Computed values

Within r2SCAN meta-GGA, interstitial oxygen in amorphous InGaZnO4 (peroxide when q = 0, with d(O–In) = 2.16, 2.40 Å for one O, d(O–Ga) = 1.86 Å and d(O–In) = 2.24 Å for the other) (remark: a learned potential made the glass; not checked against measurements, and a related check on crystals missed; the RPA puts such levels lower in energy; one site in one model) is found to have a (0/−2) CTL below the CBM of 1.07 eV.